Computed values

- Zn2SnO4 (P4122), Sb on Sn's site: r²SCAN net atomic charge of Sb from Bader analysis, defect charge state +1 3.04 e
- cubic zinc sulfide, antimony dopant on a sulfur site: r²SCAN (remark: this charge state isn't settled) net atomic charge of Sb from Bader analysis, defect charge state +2 0.12 e
- hexagonal cadmium selenide, antimony dopant on a selenium site: r²SCAN+rVV10 net atomic charge of Sb from Bader analysis, defect charge state +3 0.51 e, net atomic charge of Sb from Bader analysis, defect charge state +1 -0.20 e, net atomic charge of Sb from Bader analysis, defect charge state -1 -0.52 e
- boron nitride (#216), antimony dopant on a boron site: r²SCAN net atomic charge of Sb from Bader analysis, defect charge state +2 2.64 e, net atomic charge of Sb from Bader analysis, defect charge state +1 2.23 e, net atomic charge of Sb from Bader analysis, defect charge state 0 1.92 e
- α-As2Te3 (C2/m), Sb on As's site, on the 4i site with 3 Te neighbours at a mean 2.67 Å: r²SCAN+rVV10 net atomic charge of Sb from Bader analysis, defect charge state 0 0.52 e
- greenockite (cadmium sulfide), antimony dopant on a sulfur site: r²SCAN+rVV10 net atomic charge of Sb from Bader analysis, defect charge state +3 0.65 e, net atomic charge of Sb from Bader analysis, defect charge state -1 -0.56 e